{"compound": "Sn2GeSi7", "space_group": "Cm", "system": "+2% biaxial strain parallel to (010), zero out-of-plane strain", "method": "HSE06@PBE", "theoretical band-gap energy [eV]": 0.8}
{"compound": "MnFe2Pt", "space_group": "Pmm2", "system": "uniaxially strained by -3% along [010]", "method": "revTPSS", "theoretical band-gap energy [eV]": 0.0}
{"compound": "InGaBSb3", "space_group": "Cm", "system": "uniaxially strained by -1% along [010]", "method": "optB88-vdW", "theoretical band-gap energy [eV]": 0.0}
{"compound": "Ag2SiTeO6", "space_group": "R3", "method": "PBE+D3", "theoretical band-gap energy [eV]": 0.5}
{"compound": "AgTlSe2", "space_group": "I-4m2", "method": "r²SCAN+rVV10", "theoretical band-gap energy [eV]": 0.0, "lab value": "AgTlSe2 (phase not stated): band gap 0.72 eV"}
{"compound": "MoSeTe", "space_group": "P-6m2", "method": "HSE06@PBE", "theoretical band-gap energy [eV]": 1.0}
{"compound": "h-BN", "space_group": "P63/mmc", "system": "-1.5% biaxial strain in the (0001) plane", "method": "non-SCC DFTB+LJ (tight binding)", "theoretical band-gap energy [eV]": 3.4, "lab value": "unstrained BN (hexagonal, P63/mmc): band gap 5.95 eV (single crystal, direct)"}
{"compound": "BaYMn2O5", "space_group": "P4/mmm", "system": "uniaxially strained by +2.4% along [001]", "method": "DFT-PBEsol", "remark": "not the ground state", "theoretical band-gap energy [eV]": 0.0}
{"compound": "Pb8S3Se5", "space_group": "P2/m", "method": "revPBE", "theoretical band-gap energy [eV]": 0.2}
{"compound": "Mg2Tl3As3", "space_group": "P4mm", "method": "DFT (LDA)", "theoretical band-gap energy [eV]": 0.0}
{"compound": "HfSiC2", "space_group": "P-6m2", "method": "DFT (LDA)", "theoretical band-gap energy [eV]": 0.0}
{"compound": "Ir2Ni2SiGe", "space_group": "P3m1", "system": "P = 2.5 GPa", "method": "WC", "theoretical band-gap energy [eV]": 0.0}
{"compound": "LiSbSe2", "space_group": "Pmmm", "method": "DFT-PBE", "theoretical band-gap energy [eV]": 0.0}
{"compound": "AlGaMgO4", "space_group": "R3m", "system": "at 3 GPa", "method": "DFT-r2SCAN", "theoretical band-gap energy [eV]": 3.8}
{"compound": "WMo2", "space_group": "P-3m1", "system": "+3.6% biaxial strain parallel to (0001), zero out-of-plane strain", "method": "AM05", "theoretical band-gap energy [eV]": 0.0}
{"compound": "BaSrZrTiO6", "space_group": "F-43m", "method": "AM05", "theoretical band-gap energy [eV]": 2.4}